Simulation summary

rev-vdW-DF2 gives Hf<sub>4</sub>PtSe<sub>5</sub>Te<sub>5</sub> (space group P3m1, no. 156) a formation energy of -0.92 eV/atom.

PET-MAD-S 1.6+D3(BJ) (machine-learned potential) predicts that C<sub>6</sub>H<sub>4</sub>F<sub>4</sub>Br<sub>2</sub>As<sub>2</sub> (space group P-1, no. 2) has a formation energy of -0.39 eV/atom.

SevenNet-l3i5 (machine-learned potential) predicts that Tl4Se5Te (space group I4/m) has a formation energy of -0.24 eV/atom.

SevenNet-l3i5 (machine-learned potential) gives C<sub>12</sub>H<sub>12</sub>Cl<sub>12</sub> (space group P-1, no. 2) (remark: doubtful: it includes the strain energy of another functional's geometry) a formation energy of -0.18 eV/atom.

PET-OMat-S (machine-learned potential) gives CoRuAg14 (space group Cmmm) a formation energy of 0.21 eV/atom.

PBEsol+D3 predicts that Al2Se3S2 (space group Cm) (remark: doubtful: it includes the strain energy of another functional's geometry) has a formation energy of -0.65 eV/atom.

PET-MAD-S 1.6 (machine-learned potential) gives AsCaPt<sub>2</sub> (space group I-42d, no. 122) a formation energy of -0.66 eV/atom.

MS-B86bl gives Cl<sub>6</sub>MgZn<sub>2</sub> (space group C2/m, no. 12) (remark: doubtful: it includes the strain energy of another functional's geometry) a formation energy of -1.23 eV/atom.

RPA@PBEsol predicts that Cr<sub>2</sub>Ge<sub>2</sub>NbZr (space group P4mm, no. 99) (remark: doubtful: it includes the strain energy of another functional's geometry) has a formation energy of -0.44 eV/atom.

HSE06 gives Ag<sub>3</sub>F<sub>7</sub>Re (space group Cm, no. 8) (remark: doubtful: it includes the strain energy of another functional's geometry) a formation energy of -1.61 eV/atom.

BEEF-vdW predicts that O<sub>12</sub>TaTi<sub>5</sub> (space group C2/m, no. 12) (remark: doubtful: it includes the strain energy of another functional's geometry) has a formation energy of -3.02 eV/atom.

mBEEF predicts that PbTa<sub>2</sub>O<sub>6</sub> (lead metatantalate) (space group Pmma, no. 51) (remark: doubtful: it includes the strain energy of another functional's geometry) has a formation energy of -2.67 eV/atom.

LAK gives Ge<sub>2</sub>SeSnTe<sub>2</sub> (space group Immm, no. 71) (remark: doubtful: it includes the strain energy of another functional's geometry) a formation energy of 0.03 eV/atom.

PBEsol gives Sr2CdH6 (space group I4/mmm) a formation energy of -0.35 eV/atom.

PET-MAD-S 1.6+D3(BJ) (machine-learned potential) predicts that C<sub>6</sub>CuF<sub>5</sub> (space group Cmcm, no. 63) has a formation energy of -0.69 eV/atom.

PBEsol gives NaO<sub>9</sub>Sr<sub>3</sub>Ta<sub>2</sub> (space group P-3m1, no. 164) a formation energy of -2.75 eV/atom.

PBEsol predicts that Cr<sub>5</sub>W<sub>4</sub> (space group P-3m1, no. 164) has a formation energy of 0.06 eV/atom.

PBEsol gives BaO<sub>6</sub>RuTi (space group P-31m, no. 162) a formation energy of -2.12 eV/atom.

r²SCAN gives MgPb2Sn3Te5Se (space group Cm) a formation energy of -0.47 eV/atom.

RPA@r²SCAN gives NiO<sub>2</sub> (nickel(IV) oxide) (space group I4<sub>1</sub>/amd, no. 141) a formation energy of -0.45 eV/atom.

PET-OMAD-S (machine-learned potential) gives NbW (space group Cmme, no. 67) a formation energy of -0.01 eV/atom.

r²SCAN predicts that Al<sub>2</sub>CaGePd (space group I4mm, no. 107) has a formation energy of -0.74 eV/atom.

revTPSS predicts that tetragonal perovskite strontium tin oxide (remark: doubtful: it includes the strain energy of another functional's geometry) has a formation energy of -2.36 eV/atom.

PBEsol predicts that BaSrCrSnO6 (space group F-43m) has a formation energy of -2.36 eV/atom.